Relaxed structures from a DFT study of these cases, among others:
- an antiparallel bilayer of CdCl2 on SnSe2 in AbC AcB stacking; sites lettered from the bottom, anions in capitals, strained to a common lattice
- an antiparallel bilayer of CdCl2 on SnSe2 in AbC BaC stacking; sites lettered from the bottom, anions in capitals, strained to a common lattice
- an antiparallel bilayer of CdCl2 on SnSe2 midway between AbC AcB and AbC BaC stacking; sites lettered from the bottom, anions in capitals, strained to a common lattice
- an antiparallel bilayer of CdCl2 on SnSe2 in AbC CbA stacking; sites lettered from the bottom, anions in capitals, strained to a common lattice
- an antiparallel bilayer of CdCl2 on SnSe2 sliding from AbC AcB to AbC BaC stacking; sites lettered from the bottom, anions in capitals, strained to a common lattice
- an antiparallel bilayer of CdCl2 on SnSe2 with its upper layer shifted 1/6 of the cell's long diagonal from AbC CbA stacking; sites lettered from the bottom, anions in capitals, strained to a common lattice
- an antiparallel bilayer of CdCl2 on SnSe2 with its upper layer shifted 5/12 of the cell's long diagonal from AbC CbA stacking; sites lettered from the bottom, anions in capitals, strained to a common lattice
- an antiparallel bilayer of CdCl2 on SnSe2 with its upper layer shifted 7/12 of the cell's long diagonal from AbC CbA stacking; sites lettered from the bottom, anions in capitals, strained to a common lattice

They can include metastable forms, forms that only their symmetry keeps from distorting, and reference structures, such as a clean host or a free molecule. Many lattices were held, and may come from another functional.

A free-standing sheet (1 Cd, 2 Cl, 2 Se and 1 Sn atoms), relaxed in r2SCAN+rVV10:
6
Lattice="3.3035 -1.9073 0 3.3035 1.9073 0 0 0 24" pbc="T T F"
Se 0 0 7.074
Sn 2.202 0 8.655
Se 4.405 0 10.236
Cl 4.405 0 14.024
Cd 2.202 0 15.474
Cl 0 0 16.924

A free-standing sheet (1 Cd, 2 Cl, 2 Se and 1 Sn atoms), relaxed in r2SCAN+rVV10 with the layers' lateral shift held:
6
Lattice="3.3035 -1.9073 0 3.3035 1.9073 0 0 0 24" pbc="T T F"
Se 0.006 0 7.211
Sn 2.206 0 8.791
Se 4.395 0 10.372
Cl 5.516 0 13.888
Cd 3.301 0 15.337
Cl 1.093 0 16.788

A free-standing sheet (1 Cd, 2 Cl, 2 Se and 1 Sn atoms), relaxed in r2SCAN+rVV10:
6
Lattice="3.3035 -1.9073 0 3.3035 1.9073 0 0 0 24" pbc="T T F"
Se 0 0 7.404
Sn 2.202 0 8.984
Se 4.405 0 10.564
Cl 0 0 13.697
Cd 4.405 0 15.144
Cl 2.202 0 16.594

A free-standing sheet (1 Cd, 2 Cl, 2 Se and 1 Sn atoms), relaxed in r2SCAN+rVV10 with the layers' lateral shift held:
6
Lattice="3.3035 -1.9073 0 3.3035 1.9073 0 0 0 24" pbc="T T F"
Se 6.603 0 7.371
Sn 2.2 0 8.951
Se 4.411 0 10.531
Cl 0.547 0 13.729
Cd 4.956 0 15.177
Cl 2.756 0 16.628

A free-standing sheet (1 Cd, 2 Cl, 2 Se and 1 Sn atoms), relaxed in r2SCAN+rVV10 with the layers' lateral shift held:
6
Lattice="3.3035 -1.9073 0 3.3035 1.9073 0 0 0 24" pbc="T T F"
Se 6.604 0 7.346
Sn 2.201 0 8.926
Se 4.409 0 10.507
Cl 1.103 0 13.754
Cd 5.505 0 15.202
Cl 3.302 0 16.652

A free-standing sheet (1 Cd, 2 Cl, 2 Se and 1 Sn atoms), relaxed in r2SCAN+rVV10 with the layers' lateral shift held:
6
Lattice="3.3035 -1.9073 0 3.3035 1.9073 0 0 0 24" pbc="T T F"
Se 0 0 7.371
Sn 2.203 0 8.951
Se 4.404 0 10.531
Cl 1.658 0 13.729
Cd 6.055 0 15.177
Cl 3.849 0 16.628

A free-standing sheet (1 Cd, 2 Cl, 2 Se and 1 Sn atoms), relaxed in r2SCAN+rVV10:
6
Lattice="3.3035 -1.9073 0 3.3035 1.9073 0 0 0 24" pbc="T T F"
Se 0 0 7.405
Sn 2.202 0 8.985
Se 4.405 0 10.565
Cl 2.202 0 13.695
Cd 0 0 15.143
Cl 4.405 0 16.594

A free-standing sheet (1 Cd, 2 Cl, 2 Se and 1 Sn atoms), relaxed in r2SCAN+rVV10 with the layers' lateral shift held:
6
Lattice="3.3035 -1.9073 0 3.3035 1.9073 0 0 0 24" pbc="T T F"
Se 6.603 0 7.209
Sn 2.2 0 8.789
Se 4.412 0 10.37
Cl 3.292 0 13.89
Cd 1.104 0 15.34
Cl 5.515 0 16.79

A free-standing sheet (1 Cd, 2 Cl, 2 Se and 1 Sn atoms), relaxed in rev-vdW-DF2:
6
Lattice="3.3224 -1.9182 0 3.3224 1.9182 0 0 0 24" pbc="T T F"
Se 0 0 7.075
Sn 2.215 0 8.681
Se 4.43 0 10.287
Cl 4.43 0 14.009
Cd 2.215 0 15.466
Cl 0 0 16.924

A free-standing sheet (1 Cd, 2 Cl, 2 Se and 1 Sn atoms), relaxed in rev-vdW-DF2 with the layers' lateral shift held:
6
Lattice="3.3224 -1.9182 0 3.3224 1.9182 0 0 0 24" pbc="T T F"
Se 0.007 0 7.206
Sn 2.219 0 8.812
Se 4.419 0 10.418
Cl 5.55 0 13.879
Cd 3.319 0 15.336
Cl 1.098 0 16.793

A free-standing sheet (1 Cd, 2 Cl, 2 Se and 1 Sn atoms), relaxed in rev-vdW-DF2:
6
Lattice="3.3224 -1.9182 0 3.3224 1.9182 0 0 0 24" pbc="T T F"
Se 0 0 7.4
Sn 2.215 0 9.005
Se 4.43 0 10.609
Cl 0 0 13.687
Cd 4.43 0 15.143
Cl 2.215 0 16.6

A free-standing sheet (1 Cd, 2 Cl, 2 Se and 1 Sn atoms), relaxed in rev-vdW-DF2 with the layers' lateral shift held:
6
Lattice="3.3224 -1.9182 0 3.3224 1.9182 0 0 0 24" pbc="T T F"
Se 6.64 0 7.365
Sn 2.212 0 8.97
Se 4.437 0 10.575
Cl 0.55 0 13.721
Cd 4.984 0 15.177
Cl 2.771 0 16.634

A free-standing sheet (1 Cd, 2 Cl, 2 Se and 1 Sn atoms), relaxed in rev-vdW-DF2 with the layers' lateral shift held:
6
Lattice="3.3224 -1.9182 0 3.3224 1.9182 0 0 0 24" pbc="T T F"
Se 6.641 0 7.34
Sn 2.213 0 8.945
Se 4.435 0 10.551
Cl 1.11 0 13.746
Cd 5.537 0 15.202
Cl 3.321 0 16.659

A free-standing sheet (1 Cd, 2 Cl, 2 Se and 1 Sn atoms), relaxed in rev-vdW-DF2 with the layers' lateral shift held:
6
Lattice="3.3224 -1.9182 0 3.3224 1.9182 0 0 0 24" pbc="T T F"
Se 0 0 7.368
Sn 2.215 0 8.973
Se 4.429 0 10.578
Cl 1.668 0 13.718
Cd 6.089 0 15.174
Cl 3.871 0 16.632

A free-standing sheet (1 Cd, 2 Cl, 2 Se and 1 Sn atoms), relaxed in rev-vdW-DF2:
6
Lattice="3.3224 -1.9182 0 3.3224 1.9182 0 0 0 24" pbc="T T F"
Se 0 0 7.405
Sn 2.215 0 9.009
Se 4.43 0 10.614
Cl 2.215 0 13.682
Cd 0 0 15.138
Cl 4.43 0 16.595

A free-standing sheet (1 Cd, 2 Cl, 2 Se and 1 Sn atoms), relaxed in rev-vdW-DF2 with the layers' lateral shift held:
6
Lattice="3.3224 -1.9182 0 3.3224 1.9182 0 0 0 24" pbc="T T F"
Se 6.64 0 7.205
Sn 2.212 0 8.81
Se 4.438 0 10.416
Cl 3.308 0 13.88
Cd 1.111 0 15.337
Cl 5.548 0 16.794

A free-standing sheet (2 Se and 1 Sn atoms), relaxed in optB86b-vdW:
3
Lattice="3.314 -1.9134 0 3.314 1.9134 0 0 0 18" pbc="T T F"
Se 0 0 7.394
Sn 2.209 0 9
Se 4.419 0 10.606

A free-standing sheet (1 Cd, 2 Cl, 2 Se and 1 Sn atoms), relaxed in optB86b-vdW:
6
Lattice="3.314 -1.9134 0 3.314 1.9134 0 0 0 24" pbc="T T F"
Se 0 0 7.077
Sn 2.209 0 8.684
Se 4.419 0 10.291
Cl 4.419 0 14.002
Cd 2.209 0 15.462
Cl 0 0 16.922

A free-standing sheet (1 Cd, 2 Cl, 2 Se and 1 Sn atoms), relaxed in optB86b-vdW with the layers' lateral shift held:
6
Lattice="3.314 -1.9134 0 3.314 1.9134 0 0 0 24" pbc="T T F"
Se 0.007 0 7.208
Sn 2.214 0 8.814
Se 4.407 0 10.421
Cl 5.537 0 13.872
Cd 3.311 0 15.332
Cl 1.095 0 16.792

A free-standing sheet (1 Cd, 2 Cl, 2 Se and 1 Sn atoms), relaxed in optB86b-vdW:
6
Lattice="3.314 -1.9134 0 3.314 1.9134 0 0 0 24" pbc="T T F"
Se 0 0 7.396
Sn 2.209 0 9.002
Se 4.419 0 10.607
Cl 0 0 13.685
Cd 4.419 0 15.144
Cl 2.209 0 16.604

A free-standing sheet (1 Cd, 2 Cl, 2 Se and 1 Sn atoms), relaxed in optB86b-vdW with the layers' lateral shift held:
6
Lattice="3.314 -1.9134 0 3.314 1.9134 0 0 0 24" pbc="T T F"
Se 6.623 0 7.364
Sn 2.207 0 8.97
Se 4.427 0 10.576
Cl 0.549 0 13.717
Cd 4.972 0 15.175
Cl 2.764 0 16.635

A free-standing sheet (1 Cd, 2 Cl, 2 Se and 1 Sn atoms), relaxed in optB86b-vdW with the layers' lateral shift held:
6
Lattice="3.314 -1.9134 0 3.314 1.9134 0 0 0 24" pbc="T T F"
Se 6.625 0 7.337
Sn 2.208 0 8.943
Se 4.424 0 10.55
Cl 1.107 0 13.743
Cd 5.523 0 15.202
Cl 3.312 0 16.662

A free-standing sheet (1 Cd, 2 Cl, 2 Se and 1 Sn atoms), relaxed in optB86b-vdW with the layers' lateral shift held:
6
Lattice="3.314 -1.9134 0 3.314 1.9134 0 0 0 24" pbc="T T F"
Se 0 0 7.364
Sn 2.21 0 8.969
Se 4.418 0 10.576
Cl 1.664 0 13.717
Cd 6.074 0 15.176
Cl 3.861 0 16.636

A free-standing sheet (1 Cd, 2 Cl, 2 Se and 1 Sn atoms), relaxed in optB86b-vdW:
6
Lattice="3.314 -1.9134 0 3.314 1.9134 0 0 0 24" pbc="T T F"
Se 0 0 7.4
Sn 2.209 0 9.005
Se 4.419 0 10.612
Cl 2.209 0 13.681
Cd 0 0 15.14
Cl 4.419 0 16.6

A free-standing sheet (1 Cd, 2 Cl, 2 Se and 1 Sn atoms), relaxed in optB86b-vdW with the layers' lateral shift held:
6
Lattice="3.314 -1.9134 0 3.314 1.9134 0 0 0 24" pbc="T T F"
Se 6.623 0 7.206
Sn 2.206 0 8.812
Se 4.427 0 10.42
Cl 3.299 0 13.873
Cd 1.108 0 15.333
Cl 5.535 0 16.793

A free-standing sheet (2 Se and 1 Sn atoms), relaxed in LDA:
3
Lattice="3.2588 -1.8815 0 3.2588 1.8815 0 0 0 18" pbc="T T F"
Se 0 0 7.415
Sn 2.173 0 9
Se 4.345 0 10.585

A free-standing sheet (1 Cd and 2 Cl atoms), relaxed in LDA:
3
Lattice="3.2588 -1.8815 0 3.2588 1.8815 0 0 0 17" pbc="T T F"
Cl 0 0 7.078
Cd 2.173 0 8.5
Cl 4.345 0 9.922

A free-standing sheet (1 Cd, 2 Cl, 2 Se and 1 Sn atoms), relaxed in LDA:
6
Lattice="3.2588 -1.8815 0 3.2588 1.8815 0 0 0 24" pbc="T T F"
Se 0 0 7.163
Sn 2.173 0 8.749
Se 4.345 0 10.336
Cl 4.345 0 13.992
Cd 2.173 0 15.415
Cl 0 0 16.836

A free-standing sheet (1 Cd, 2 Cl, 2 Se and 1 Sn atoms), relaxed in LDA with the layers' lateral shift held:
6
Lattice="3.2588 -1.8815 0 3.2588 1.8815 0 0 0 24" pbc="T T F"
Se 0.005 0 7.302
Sn 2.176 0 8.888
Se 4.337 0 10.475
Cl 5.439 0 13.853
Cd 3.257 0 15.276
Cl 1.08 0 16.697

A free-standing sheet (1 Cd, 2 Cl, 2 Se and 1 Sn atoms), relaxed in LDA:
6
Lattice="3.2588 -1.8815 0 3.2588 1.8815 0 0 0 24" pbc="T T F"
Se 0 0 7.515
Sn 2.173 0 9.1
Se 4.345 0 10.687
Cl 0 0 13.641
Cd 4.345 0 15.064
Cl 2.173 0 16.486

A free-standing sheet (1 Cd, 2 Cl, 2 Se and 1 Sn atoms), relaxed in LDA with the layers' lateral shift held:
6
Lattice="3.2588 -1.8815 0 3.2588 1.8815 0 0 0 24" pbc="T T F"
Se 6.513 0 7.479
Sn 2.17 0 9.064
Se 4.353 0 10.651
Cl 0.541 0 13.676
Cd 4.889 0 15.1
Cl 2.717 0 16.521

A free-standing sheet (1 Cd, 2 Cl, 2 Se and 1 Sn atoms), relaxed in LDA with the layers' lateral shift held:
6
Lattice="3.2588 -1.8815 0 3.2588 1.8815 0 0 0 24" pbc="T T F"
Se 6.514 0 7.451
Sn 2.171 0 9.037
Se 4.35 0 10.624
Cl 1.088 0 13.703
Cd 5.431 0 15.127
Cl 3.257 0 16.549

A free-standing sheet (1 Cd, 2 Cl, 2 Se and 1 Sn atoms), relaxed in LDA with the layers' lateral shift held:
6
Lattice="3.2588 -1.8815 0 3.2588 1.8815 0 0 0 24" pbc="T T F"
Se 0 0 7.481
Sn 2.173 0 9.066
Se 4.345 0 10.653
Cl 1.635 0 13.674
Cd 5.973 0 15.098
Cl 3.798 0 16.52

A free-standing sheet (1 Cd, 2 Cl, 2 Se and 1 Sn atoms), relaxed in LDA:
6
Lattice="3.2588 -1.8815 0 3.2588 1.8815 0 0 0 24" pbc="T T F"
Se 0 0 7.521
Sn 2.173 0 9.105
Se 4.345 0 10.693
Cl 2.173 0 13.634
Cd 0 0 15.059
Cl 4.345 0 16.48

A free-standing sheet (1 Cd, 2 Cl, 2 Se and 1 Sn atoms), relaxed in LDA with the layers' lateral shift held:
6
Lattice="3.2588 -1.8815 0 3.2588 1.8815 0 0 0 24" pbc="T T F"
Se 6.514 0 7.299
Sn 2.17 0 8.885
Se 4.351 0 10.472
Cl 3.25 0 13.855
Cd 1.088 0 15.279
Cl 5.438 0 16.7

A free-standing sheet (1 Cd, 2 Cl, 2 Se and 1 Sn atoms), relaxed in r2SCAN+rVV10 with the layers' lateral shift held:
6
Lattice="3.3035 -1.9073 0 3.3035 1.9073 0 0 0 24" pbc="T T F"
Se 3.302 1.901 7.292
Sn 2.201 -0.003 8.873
Se 4.408 0.01 10.454
Cl 1.103 0.467 13.808
Cd 5.505 0.479 15.257
Cl 3.302 0.484 16.708
